Ga3P2As (space group #12), neutral P monovacancy (next to 1 As and 3 Ga), 36-atom cell / r2SCAN / mean outward shift of the defect site's first shell of neighbours -0.159 Å / largest shift of a host atom 0.498 Å
PdTa2Te6 (space group C2/m), sheet, 2 layers / rVV10 / density of states within about 0.2 eV of the Fermi level 0.288 states/eV per atom
delta′-Ti2N (space group I41/amd), (101) surface, 7.4 Å film / r2SCAN / surface energy 2.62 J/m²
KPtF6 (space group R-3m), Sr substituting for K, 12.5% Sr / r2SCAN / lattice constant a 7.465 Å / lattice constant c 7.254 Å / mean distance from the doped site to its 12 nearest neighbours 2.702 Å / change in volume per atom -1.428 %